DFT results

| Compound | Space group | Theory | Result |
|---|---|---|---|
| orthorhombic GaGeBr | #63 | r2SCAN+rVV10 | m*_DOS,h 0.60 mₑ; Nv at room temperature 1.2e+19 cm^-3; energy spacing of the two uppermost valence bands 1.27 eV |
| rhombohedral Mn3SnBr8 | #166 | r2SCAN+U+rVV10 shifted to the HSE06 gap | zero-frequency electronic refractive index 2.06; ion-clamped dielectric constant 4.23; RI at 589 nm 2.13; double refraction at long wavelengths 0.081; optical birefringence at 589 nm 0.095; constringence 19 |